r2SCAN predicts that InAl2GaAs2P2 (space group Cm) has an onset of strong absorption (10 per μm) of 2.829 eV, a reflectance at 589 nm of 30.07 %, a refractive index at 589 nm of 3.426, an extinction coefficient at 589 nm of 0.072, a refractive index at 193 nm of 1.443 and an extinction coefficient at 193 nm of 2.719. When N2SiZn (Pna21) is measured, the refractive index is 2.18 (film, at 676.4 nm, in the basal plane, TM guided mode, assumed to be n_y). HSE06 gives orthorhombic N$_2$SiZn (shear strain of +5.4% between the [100] and [010] directions) an onset of strong absorption (10 per μm) of 6.161 eV, a reflectance at 589 nm of 12.38 %, a refractive index at 589 nm of 2.086, an extinction coefficient at 589 nm of 0.000, a refractive index at 193 nm of 2.729 and an extinction coefficient at 193 nm of 0.221. QSGW gives In$_2$O$_6$PbZr (space group No. 146) an onset of strong absorption (10 per μm) of 5.010 eV, a reflectance at 589 nm of 12.50 %, a refractive index at 589 nm of 2.094, an extinction coefficient at 589 nm of 0.000, a refractive index at 193 nm of 2.794 and an extinction coefficient at 193 nm of 0.759. r2SCAN gives Pb$_3$SSe$_3$Sn (space group No. 107) an onset of strong absorption (10 per μm) of 1.393 eV, a reflectance at 589 nm of 47.90 %, a refractive index at 589 nm of 5.006, an extinction coefficient at 589 nm of 1.536, a refractive index at 193 nm of 0.923 and an extinction coefficient at 193 nm of 1.523. In experiments on PbZrO3 (Pbam), the refractive index is 2.2 (at 589 nm, greatest principal value). HSE06 predicts that cubic PbZrO3 (space group Pm-3m) has an onset of strong absorption (10 per μm) of 4.356 eV, a reflectance at 589 nm of 16.55 %, a refractive index at 589 nm of 2.372, an extinction coefficient at 589 nm of 0.000, a refractive index at 193 nm of 2.657 and an extinction coefficient at 193 nm of 1.192. evGW0@PBEsol gives CdPb$_3$Se$_4$ (space group No. 38) (pressure: 3 GPa) an onset of strong absorption (10 per μm) of 1.767 eV, a reflectance at 589 nm of 49.11 %, a refractive index at 589 nm of 5.153, a refractive index at 193 nm of 1.166 and an extinction coefficient at 193 nm of 1.988. HSE06 gives Ba$_2$Ca$_4$O$_8$Ti (space group No. 139) an onset of strong absorption (10 per μm) of 4.979 eV, a reflectance at 589 nm of 9.925 %, a refractive index at 589 nm of 1.920, an extinction coefficient at 589 nm of 0.000, a refractive index at 193 nm of 1.738 and an extinction coefficient at 193 nm of 0.737. r2SCANh gives CdF$_6$Hf (space group No. 225) an onset of strong absorption (10 per μm) of 8.713 eV, a reflectance at 589 nm of 2.527 %, a refractive index at 589 nm of 1.378, an extinction coefficient at 589 nm of 0.000, a refractive index at 193 nm of 1.474 and an extinction coefficient at 193 nm of 0.000.